DFT results

GGA-PBEsol predicts that a (101)-oriented surface of Ga<sub>6</sub>Sn intermetallic (P4/nbm) (d<sub>slab</sub> = 9.4 Å) has a nearest-neighbor distance averaged over all atoms of 2.686 angstrom, a slab thickness d between the centres of the outermost atoms of 8.367 angstrom and a shortest interatomic distance d<sub>min</sub> of 2.598 angstrom.
DFT-LDA gives a (110)-oriented surface of Ti<sub>2</sub>MoCu intermetallic (P4/mmm) (d<sub>slab</sub> = 6.7 Å) (remark: doubtful: it includes the strain energy of another functional's geometry) a γ<sub>surf</sub> of 2.5 J m-2.
HSE gives Ru2Ag3Cu3 (C2/m) an average DOS within approximately ±0.4 eV of the Fermi level of 0.540 states/eV per atom.
HSE gives V5W2Cr (I4/mmm) an average DOS within approximately ±0.2 eV of the Fermi level of 0.880 states/eV per atom.
GGA-PBEsol gives Pb at the Ga position (PbGa) in Y<sub>3</sub>Pd<sub>4</sub>Ga<sub>4</sub> intermetallic (C2/m) (1 in every 12 substituted) an average DOS within approximately ±0.4 eV of the Fermi level of 0.555 states/eV per atom.
DFT-LDA gives the (110) surface of Ba2CaWO6 (Fm-3m) (11.8 Å film) an ionization energy of 5.4 eV.
DD-r²SCANH gives Sr<sub>4</sub>Bi<sub>2</sub>S (strontium bismuth sulfide) (I4/mmm) a calculated electronic band gap of 1.2 eV.
PET-OMAD-S (machine-learned potential) predicts that WGe<sub>2</sub> (tungsten germanide) (P6<sub>2</sub>22) has a compression modulus of 188 GPa.
r²SCAN-L gives the neutral H interstitial (H<sub>i</sub>) in TaW<sub>3</sub>S<sub>3</sub>Se<sub>5</sub> (P3m1) (36-atom host supercell) an average DOS within approximately ±0.4 eV of the Fermi level of 0.146 states/eV per atom.
r²SCAN gives a nanosheet of HfMoSn<sub>2</sub>Se<sub>8</sub> (hafnium molybdenum tin selenide) (C2/m) (2L) (remark: not the ground state) a total magnetic moment per atom of 0.2 Bohr magnetons per atom.
r²SCAN predicts that Zn substituting for B in B<sub>2</sub>Ba<sub>2</sub>MgO<sub>6</sub> (R-3m, rhombohedral) (1 in 8) has a cell parameter a of 5.420 angstrom, a lattice constant c of 16.55 angstrom, an average nearest-neighbor distance at the 3-coordinate dopant site of 1.794 angstrom and a volume change per atom of 2.463 %.
HSE gives a neutral missing vanadium atom (Va<sub>V</sub>) (next to 4 Ru and 4 V) in V<sub>3</sub>Ru intermetallic (Fm-3m) (32-atom supercell, Ru-rich conditions) (remark: doubtful: it includes the strain energy of another functional's geometry) an E<sub>f</sub> of 3.3 eV.
HSE gives S at the O position (SO) in Ca<sub>6</sub>Al<sub>2</sub>O (calcium aluminum oxide) (C2/m) (1 in every 4 substituted) an average DOS within approximately ±0.4 eV of the Fermi level of 0.548 states/eV per atom.
MACE-MPA-0+D3(BJ) (machine-learned potential) predicts that Ga<sub>2</sub>GeS (I-42d) (remark: without LO-TO splitting) has a highest Γ-point phonon frequency of 262 cm⁻¹.
r²SCAN predicts that the (010) surface of Mo2C (Pnnm) (5.2 Å film) has an average DOS within approximately ±0.2 eV of the Fermi level of 0.853 states/eV per atom.
AM05 predicts that Hf<sub>2</sub>BN (P2<sub>1</sub>/m) has a calculated electronic band gap of 0.0 eV.